Computed values

1. HfZrO4 (Pc), Mg on Hf's site next to a vacancy of O, polar orthorhombic phase, Hf and Zr in alternate (001) planes, charge +1, spin 1/2, on the O site with 2 Hf and 1 Zr at a mean 2.11 Å, about C1 symmetry: DD-PBE0 on HSE06 geometries (remark: this charge is never the stable one) net unpaired spin on all hafnium atoms combined 0.00 electrons, net unpaired spin on all magnesium atoms combined 0.00 electrons, net unpaired spin on all oxygen atoms combined 1.03 electrons, net unpaired spin on all zirconium atoms combined -0.03 electrons
2. hydroxylated (101) face of α-cristobalite SiO$_{2}$ with 4.9 OH nm⁻² present as single silanols, band of the C-H stretch of CH bonded to two C and Hf (8 modes per cell) at the reacting site after the step O-H* + Hf(MeCp)2Me(OMe) → O-Hf(MeCp)2Me* + MeOH, cell covering 1.6 square nanometres: PBEsol (remark: such values missed their lab check in r2SCAN+rVV10; the product may have lower forms) intensity-weighted band centre (harmonic) 3142 cm⁻¹